First-principles data

a 4-atom Pd cluster on the bare TaC(100) surface (energetically preferred flat adsorption geometry) was studied in r2SCAN+rVV10, where its shortest Pd-Pd distance within the cluster equals 2.77 Å, its shortest distance to a surface C atom equals 2.00 Å, its net Bader charge on the cluster equals -1.05 e, its net Hirshfeld spin moment on the cluster equals 0.0 μB and its adhesion energy against the free cluster frozen in this shape (positive if bound) equals 11.07 eV.
Within r2SCAN+rVV10, a supported Pd_5 cluster on W(110) with a half-monolayer (2×1) adlayer of O in 3-fold hollows (lowest-energy 3D or upright configuration) is found to have a shortest Pd-Pd distance within the cluster of 2.53 Å, a shortest distance to a surface O atom of 2.12 Å, a net Bader charge on the cluster of -0.72 e, a net Hirshfeld spin moment on the cluster of 0.0 μB and an adhesion energy against the free cluster frozen in this shape (positive if bound) of 10.25 eV.
Within r2SCAN+rVV10, Pd_2 cluster on the bare buckled-dimer Si(100) surface in its p(2×2) cell (lowest-energy 3D or upright configuration) (remark: an atom lies within the surface) is found to have a shortest Pd-Pd distance within the cluster of 2.66 Å, a shortest distance to a surface Si atom of 2.38 Å, a net Bader charge on the cluster of -0.79 e, a net Hirshfeld spin moment on the cluster of 0.0 μB and an adhesion energy against the free cluster frozen in this shape (positive if bound) of 6.52 eV.